First-principles data

[r²SCAN] RhNbO4 in Cmmm, no. 65: reflectance (450 nm) = 30 %, reflectance (550 nm) = 31 %, reflectance (633 nm) = 28 %, reflectance (650 nm) = 27 %
[r²SCAN] BaIrOsO6 in Imma: nearest neighbours (Os–O) = 1.86 Å, nearest neighbours (Ir–O) = 1.94 Å, nearest neighbours (Ba–O) = 2.91 Å